Simulation summary

wurtzite AlP [P63mc], (10-10) surface, 10.0 Å film | r2SCAN meta-GGA | computed minimum vertical band gap 2.350 eV [observed: bulk AlP (F-43m): smallest direct gap = 3.62 eV]
WMo₃Se₆Te₂ [P3m1] | PBE0@PBE | computed largest Eg near the Fermi energy 1.811 eV | computed HOMO-LUMO energy gap ΔEHL 1.811 eV
2H-Ge, (11-20) face, 8.1 Å thick hydrogen-passivated film | SevenNet-l3i5 (machine-learned potential) | E_surf with the bulk solid and H₂ molecules as reference states 0.438 J/m^2
BaZnO₂ [P3₁21] | HSE06@PBE | computed E_gap 4.0 eV
Sr₂NF [R-3m] | SevenNet-l3i5+D3(BJ) (machine-learned potential) | enthalpy of formation -2.0 eV/atom
Hf₂TiCN₂ [P3m1], P substituting for C, 1 out of 4 | r2SCAN meta-GGA | substitution energy 1.5 eV
WMo2S6, sheet | HSE06@PBE | valence band maximum below the vacuum level 6.0 eV
SnSi₅ [P2/m] | GGA-PBEsol | largest normal-mode wavenumber at the simulation cell's Brillouin-zone center 491.6 cm-1